First-principles data

At the GGA-PBEsol level, the band of the antisymmetric Si-O stretch of O bonded to Mg and two Si (one mode per cell) at the reacting site after the step Mg-O-H* + HfCl4 → Mg-O-HfCl3* + HCl (earlier: MgCp2 binds at O-H and loses Cp as CpH, then H2O replaces the grafted group's Cp with OH, releasing CpH) on α-cristobalite SiO2(101) surface with 4.9 single silanol groups per nm² (1.6 nm² supercell) (remark: not checked against measurements; the product may have lower forms; rough, from few k-points) shows an IR intensity per cell summed over both in-plane directions of 650 km/mol.
At the r2SCAN+rVV10 on r2SCAN geometries level, the recoil ejection of Cl from the surface of aminated monoclinic HfO2(001), with 3.8 bridging NH2 and 3.8 bridging OH per nm², then modified (added HCl: 5.7 per nm²) (kick along the outward normal to the Cl atom, which has no covalent bonds to the surface and lies 0.08 Å below the highest atom, 1.06 nm² cell at 0 K) (remark: not checked against measurements; it's an ion on the surface but leaves neutral, so this includes moving an electron) shows a single-point removal energy of neutral Cl with no geometry optimization of 5.33 eV.